trigonal MgCdHgSe₃ [P3m1, #156] | GW (G₀W₀@PBE) | calculated band gap 0.76 eV
tetragonal ordered Ga₀.₅Al₀.₅N [P4/mmm, #123], +0.8% biaxial strain in the (001) plane | PBE0@PBE | calculated band gap 3.04 eV
2H-silicon carbide [P6₃mc, #186], -1% biaxial strain in the (0001) plane | HSE06@PBE | calculated band gap 3.08 eV [observed: unstrained SiC (2H, P63mc): band gap 3.33 eV]
tetragonal tungsten digermanide [I4/mmm, #139], at 3 GPa | r²SCAN | calculated band gap 0.00 eV
tetragonal KNa₂AgO₂ [I4mm, #107] | HSE06@PBE | calculated band gap 3.29 eV
tetragonal Nb₅As₄ [I4/m, #87] | AM05 | calculated band gap 0.00 eV
tetragonal ordered Ge₀.₅Si₀.₅O₂ [I4₁md, #109] | GW (G₀W₀@PBE) | calculated band gap 5.06 eV
trigonal ordered AlP₀.₅As₀.₅ [P3m1, #156], -3% biaxial strain in the (11-20) plane | GGA-PBEsol | calculated band gap 0.90 eV
rhombohedral Ga₄Cl₇ [R-3m, #166], at 2 GPa | GGA-PBEsol | calculated band gap 2.73 eV
monoclinic InAlO₃ [C2/m, #12] | GGA-PBEsol | calculated band gap 2.47 eV
trigonal Sc₃In₂AlN₆ [P3m1, #156], +1.5% biaxial strain in the (0001) plane | optB88-vdW | calculated band gap 0.80 eV
B1 barium oxide | r²SCAN | calculated band gap 2.38 eV [observed: band gap 4.2 eV (single crystal)]
rhombohedral LuIn₂AlO₆ [R3, #146] | B3LYP | calculated band gap 4.60 eV
trigonal Ga₃N₂As [P3m1, #156] | HSE | calculated band gap 0.00 eV
monoclinic Ga₃AlP₃As [Cm, #8], +3% biaxial strain in the (010) plane | HSE06@PBE | calculated band gap 1.79 eV
rutile (titanium dioxide) | GGA-PBEsol | calculated band gap 1.86 eV [observed: band gap 3.0 eV (rutile)]
SnTiTe4 [P-3m1], at 3 GPa | r2SCAN+rVV10 | calculated band gap 0.00 eV
hexagonal Co₂Ni₂SiGe [P-6m2, #187], at 6 GPa | GGA-PBE | calculated band gap 0.00 eV
rhombohedral Ga₂Se₂Te [R3m, #160] | optB88-vdW | calculated band gap 0.00 eV
tetragonal ordered W₀.₅Mo₀.₅O₃ [P4mm, #99] | HSE06@PBE | calculated band gap 1.81 eV
monoclinic Au₃Ag₃Sn₂ [Pm, #6], on the lattice of Au3Cu3Sn2 | GGA-PBEsol | calculated band gap 0.00 eV
tetragonal Sn₂ZrTiO₆ [P4mm, #99] | GW (G₀W₀@PBEsol) (remark: doubtful: the step to a band edge, which was taken from another method's bands, may not hold here) | calculated band gap 2.92 eV
Sn2SbS2Br3 [Cmc21] | HSE06@PBE | calculated band gap 1.39 eV
anti-CdI2-type silver oxide, +1% uniaxial strain along [11-20] | r²SCAN | calculated band gap 0.00 eV [observed: unstrained Ag2O (Pn-3m): band gap 1.2 eV]
hexagonal WNbP₂Br₂ [P-6m2, #187] | r²SCAN | calculated band gap 0.00 eV
In2AsP [P3m1], -1% biaxial strain in the (0001) plane | B3PW91 | calculated band gap 1.03 eV
Mg3ZnO4 [Cmmm] | r²SCAN | calculated band gap 4.16 eV
rhombohedral CoNiSi₄ [R-3m, #166], +4.5% uniaxial strain along [0001] | LDA | calculated band gap 0.00 eV
monoclinic Ge₄SSeTe₂ [Pm, #6], +3.38% shear strain between [100] and [010] | LDA | calculated band gap 0.26 eV
BaHfNi4Al6 [P6/mmm], +2.4% biaxial strain in the (0001) plane, other dimensions held | GGA-PBE | calculated band gap 0.00 eV
Ga2PBr [P4/mmm] | r2SCAN+rVV10 | calculated band gap 0.00 eV
tetragonal Au₂ZnGeS₄ [I-42m, #121] | WC | calculated band gap 0.00 eV